Mo(NH₂)F* decomposition to Mo(NH₂)* + F* over Mo/N-terminated β-Mo₂N(001); RPBE//rev-vdW-DF2 (remark: the program warned about an electronic state); activation barrier from the adsorbed reactant: 1.13 eV
thermal atomic layer deposition of NiSi on the Ni/Si-terminated (111) surface of NiSi by sequential exposure to Ni(acac)2 and SiH₂Cl₂, doses: 10 Pa for 2 s then 100 Pa for 10 s, with 5 s purges, acac: acetylacetonate; a mean-field microkinetic model on RPBE//rev-vdW-DF2 (worse than guessing on published processes) (remark: this model missed its lab check; growth from the precursor alone may be false; the model has no sink for the precursor's carbon, so any that stays limits growth; some by-products' volatility is assumed; saturation is unsure, as dense layers rebuild the surface; no growth of NiSi; that may be false, as this functional puts deposition too far uphill); net Ni growth per cycle (100 °C): 0.00 atoms/nm²; net Si growth per cycle (100 °C): 0.00 atoms/nm²; net Ni growth per cycle (200 °C): 0.00 atoms/nm²; net Si growth per cycle (200 °C): 0.00 atoms/nm²; net Ni growth per cycle (300 °C): 0.00 atoms/nm²; net Si growth per cycle (300 °C): 0.00 atoms/nm²